{"compound": "amorphous InGaZnO4", "system": "Ga atom (bonded to 5 O; 3.75 Å from the defect) at interstitial H (charge -1; as H on metal; nearest metals Ga at 1.6 Å, In at 2.1 Å, In at 2.7 Å, Zn at 3.3 Å and In at 3.4 Å)", "method": "HSE06 on r²SCAN geometries", "remark": "such values missed their lab check; a learned potential made the glass; usually not the lowest form at this charge", "C_Q(⁷¹Ga) [MHz]": 32.8}